First-principles data

compound	symmetry	case	method	remark	result
gallium phosphide	-	Ge interstitial, in the lowest-energy configuration along its migration path	DFT-PBEsol	a rival form or path lies close; not checked against measurements	triply degenerate eigenvalue of the elastic dipole tensor (q = +2, E_F = E_v, > 0 for dilatation of the crystal) 13.3 eV
indium phosphide	-	vanadium replacing In, charge-state-specific ground-state geometry	DD-r2SCAN	-	isotropic elastic dipole in charge state 0 (positive for lattice expansion) -4.3 eV
Ta	Im-3m	Sn on Ta's site	RPBE	the same calculation in PBEsol missed its lab check	one third of the trace of the isotropic elastic dipole tensor, Tr(P)/3 (positive if the defect expands the lattice) 3.8 eV
zinc telluride	-	Zn vacancy, charge-state-specific ground-state geometry	HSEsol	not checked against measurements	triply degenerate eigenvalue of the elastic dipole tensor (q = -2, E_F = E_v, > 0 for dilatation of the crystal) -6.4 eV